Calculations on Cu5ScS4 (space group #10) with hybrid DFT (HSE06) yield a calculated Eg^dir of 1.87 eV. With r2SCAN+U, we obtain for NaSrCrF6 (space group P21/c) a calculated Eg^dir of 4.19 eV. Calculations on KNa(NO3)2 (space group #9) with r2SCANh yield a calculated Eg^dir of 5.00 eV, a calculated density of 2.28 g/cm3 and a formation energy ΔEcp relative to the most competing phases of 12 meV atom⁻¹. With r2SCAN+U, we obtain for SrCoFeO4 (space group #9) a calculated Eg^dir of 1.74 eV. Calculations on AgAuSe3 (space group #15) with hybrid DFT (HSE06) yield a calculated Eg^dir of 1.49 eV. With hybrid DFT (HSE06), we obtain for AuSnAs (space group #5) a calculated Eg^dir of 0.83 eV. With r2SCAN+U, we obtain for CoTcO3 (space group #161) a calculated Eg^dir of 1.56 eV. Calculations on CaMgCu2As2 (space group #11) with hybrid DFT (HSE06) yield a calculated Eg^dir of 0.75 eV. With hybrid DFT (HSE06), we obtain for Ba9Hf7O21(OH)4 (space group P1) a calculated Eg^dir of 5.24 eV, a calculated density of 7.58 g/cm3 and a formation energy ΔEcp relative to the most competing phases of 16 meV atom⁻¹. Experiment gives ZnSiP2 (I-42d) a smallest direct gap of 2.96 eV (chalcopyrite, 298 K, at Gamma) and a density of 3.35 g/cm³ (298 K, pycnometry). Calculations on chalcopyrite ZnSiP2 with r2SCANh yield a calculated Eg^dir of 2.04 eV and a calculated density of 3.42 g/cm3. With r2SCAN+rVV10, we obtain for Cs2LiScCl6 (space group #164) a calculated Eg^dir of 4.34 eV. Calculations on LiHo(CN2)2 (space group #58) with r2SCAN+rVV10 (remark: 4f levels left out) yield a calculated Eg^dir of 3.38 eV. With r2SCAN+U, we obtain for Ba3FeO5 (space group #62) a calculated Eg^dir of 0.62 eV. In experiments on ZnTa2O6 (Pbcn), the band gap is 4.36 eV. With DFT (r2SCAN), we obtain for ZnTa2O6 (space group #14) (no spin) a calculated Eg^dir of 3.46 eV. With hybrid DFT (HSE06), we obtain for SiAs2S5 (space group C2) a calculated Eg^dir of 3.55 eV. Calculations on NaGdHgO3 (space group #11) with DFT (r2SCAN) yield a calculated Eg^dir of 3.07 eV. Calculations on Ba2BeH6 (space group #156) with hybrid DFT (HSE06) yield a calculated Eg^dir of 3.79 eV. With hybrid DFT (HSE06), we obtain for KAuTe2 (space group #127) a calculated Eg^dir of 1.52 eV. With r2SCAN+rVV10, we obtain for BiGeTaO6 (space group #2) a calculated Eg^dir of 3.59 eV. Calculations on KCo4O8 (space group #11) with hybrid DFT (HSE06) yield a calculated Eg^dir of 1.59 eV and a calculated density of 5.33 g/cm3. With hybrid DFT (HSE06), we obtain for Na6Pt3H10 (space group #69) a calculated Eg^dir of 2.68 eV. With DFT (r2SCAN), we obtain for Li5Be2Cd3P5 (space group #1) (no spin) a calculated Eg^dir of 2.04 eV. With hybrid DFT (HSE06), we obtain for Zr4Se9S3 (space group #6) a calculated Eg^dir of 1.36 eV. With r2SCAN+U, we obtain for AcCoO3 (space group R-3c) (no spin) a calculated Eg^dir of 0.95 eV.